1. Al(001) coating on TeO2(101) (paratellurite structure): r²SCAN+rVV10 (remark: the interface didn't stay intact) equilibrium interface separation deq 0.57 Å
2. Ga(010) coating on La-terminated La2SiO5(010) (X1 oxyorthosilicate structure): r²SCAN+rVV10 equilibrium interface separation deq 1.85 Å
3. Rh(001) on LiYF4(101) (scheelite structure): r²SCAN+rVV10 equilibrium interface separation deq 2.14 Å
4. Ag(111) coating on ZrO2(111) (baddeleyite structure): r²SCAN+rVV10 equilibrium interface separation deq 2.20 Å
5. Au(001) on HfGeO4(001) (scheelite structure): r²SCAN+rVV10 equilibrium interface separation deq 2.35 Å
6. Pb(001) coating on HfO2(100) (polar orthorhombic hafnia structure): r²SCAN+rVV10 equilibrium interface separation deq 2.84 Å
7. CuZn(110) on ZrO2(−111) (baddeleyite structure): r²SCAN+rVV10 equilibrium interface separation deq 1.69 Å
8. Rh(111) coating on CaZrO3(001) (orthorhombic perovskite structure): r²SCAN+rVV10 equilibrium interface separation deq 1.77 Å
9. Ir(001) coating on CaTiO3(001) (orthorhombic perovskite structure): r²SCAN+rVV10 equilibrium interface separation deq 1.92 Å
10. Fe(110) coating on Si3N4(0001) (α-silicon nitride structure): r²SCAN+rVV10 equilibrium interface separation deq 1.41 Å
11. Ti(0001) on CaO(001) (rock salt structure): r²SCAN+rVV10 equilibrium interface separation deq 2.36 Å
12. Cu(111) coating on CaF2(111) (fluorite structure): r²SCAN+rVV10 equilibrium interface separation deq 2.44 Å
13. Al(001) coating on MgTiO3(10−14) (ilmenite structure): r²SCAN+rVV10 equilibrium interface separation deq 1.11 Å
14. Bi(0001) coating on CaSnO3(001) (orthorhombic perovskite structure): r²SCAN+rVV10 equilibrium interface separation deq 2.36 Å
15. Rh(001) coating on NaCl(001) (rock salt structure): r²SCAN+rVV10 equilibrium interface separation deq 2.59 Å
16. Au(001) coating on ZrSiO4(101) (zircon structure): r²SCAN+rVV10 equilibrium interface separation deq 2.47 Å